[r²SCAN] Cr atom inserted into amorphous Si3N4, total cell charge +3, mean over cells of the lowest-energy site (remark: this method missed its lab check; a learned potential made the glass; the guest binds to a flaw of the glass in some cells): separation of the chromium atom from its closest neighbor = 1.94 Å